First-principles data

Compound & Symmetry & Functional & ΔE$_f$ [eV per atom] \\
\hline
SrTaF7 & P21/m & r2SCAN meta-GGA & -3.83 \\
CsZr$_2$(AsO$_4$)$_3$ & R$\bar{3}$c & r2SCAN+rVV10 & -2.32 \\
Yb$_4$ZrN$_4$ & C2/m & r2SCAN meta-GGA & -1.57 \\
monoclinic ErCa$_3$LiO$_5$ & No. 9 & r2SCAN meta-GGA & -3.20 \\
Hf$_2$TaO$_2$N$_3$ & Cmcm & r2SCAN meta-GGA & -2.41 \\
YGeTe$_3$ & R$\bar{3}$ & r2SCAN meta-GGA & -0.89 \\
AgCuSn5Te7 & P1 & r2SCAN meta-GGA & -0.18 \\
LuCuS$_2$ & Pnma & HSE06 hybrid DFT & -1.55 \\
ScSbSe$_3$ & Fdd2 & r2SCAN+rVV10 & -1.11 \\
PaCo & Cmcm & r2SCAN+rVV10 & -0.19 \\
FeGeSi$_{30}$ & P1 & r2SCAN+rVV10 & 0.08 \\
Ni$_2$Rh$_3$Pt$_3$ & Im$\bar{3}$m & r2SCAN meta-GGA & -0.05 \\
CsCa$_3$Nb$_4$O$_{13}$ & Pmc2$_1$ & r2SCAN meta-GGA & -3.08 \\
LaNiSi$_2$ & Cmcm & DFT-LDA & -0.88 \\
ordered In$_{0.5}$Ga$_{0.5}$N & I$\bar{4}$2d & r2SCAN+rVV10 & -0.40 \\
Na$_2$Th$_8$(CN$_2$)$_5$N$_8$ & R$\bar{3}$m & r2SCAN meta-GGA & -1.33 \\
Hf$_{12}$O$_{23}$ & P1 & r2SCAN meta-GGA & -3.72 \\
TaPt9Sn2 & P-3m1 & r2SCAN meta-GGA & -0.48 \\
LiMn31Si8B12 & Pm & r2SCAN meta-GGA & -0.30 \\
Ni$_4$V$_9$O$_{27}$ & P$\bar{1}$ & r2SCAN+U & -2.06 \\
TiNb$_3$Al$_8$ & P4mm & r2SCAN meta-GGA & -0.44 \\
HgF$_2$·H$_2$O & Pcca & r2SCAN+rVV10 & -1.33 \\
KSr$_4$Al$_3$(BO$_3$)$_6$ & R$\bar{3}$ & r2SCAN meta-GGA & -2.92 \\
Cs$_3$Na$_2$SnP$_3$ & Cmce & r2SCAN+rVV10 & -0.57 \\
fcc Ac & - & r2SCAN meta-GGA & 0.00 \\
AuTi3Cl5 & Cm & rev-vdW-DF2 & -1.36 \\
double perovskite Ba$_2$ZnMoO$_6$ & - & r2SCAN meta-GGA & -2.59 \\
TaF$_4$ & I4/mmm & r2SCAN+D4 & -3.24 \\
ScZrMnAl$_3$ & P6$_3$mc & r2SCAN meta-GGA & -0.51 \\
Cu$_4$Ir$_8$Te$_{15}$ & P3m1 & r2SCAN+rVV10 & -0.11 \\
NaFe$_2$Ni & Cmcm & r2SCAN meta-GGA & 0.46 \\
TaNb$_2$SnC$_2$ & P6$_3$/mmc & r2SCAN meta-GGA & -0.54 \\